First-principles data

r²SCAN+rVV10 gives a free-standing (100) film of 7 cation layers cut from monoclinic (P21/c) Hf0.5Zr0.5O2 (Hf and Zr in alternate planes, bare) (remark: not checked against measurements) a mean bond length in cation plane 7 from the higher-E_vac surface of 2.050 angstrom.
r²SCAN+rVV10 predicts that an unsupported (101) nanosheet comprising 8 cationic layers of orthorhombic Pca21-ZrO2 (c as the polar axis, negative surface decorated with H⁺ and positive surface with OH⁻, 3 of each per 1×2 cell of area 74 Å²) (remark: not checked against measurements) has a mean bond length in cation plane 7 from the P+ surface of 2.140 angstrom and a mean bond length in cation plane 8 from the P+ surface of 2.081 angstrom.